Calculations on a (010) slab of La2 Pt1 Si2 in C2/m, No. 12 (d_slab = 4.3 Å) with DFT-PBEsol yield a near-Fermi-level density of states (DOS, window half-width ≈ 0.2 eV) of 0.776 states/eV per atom.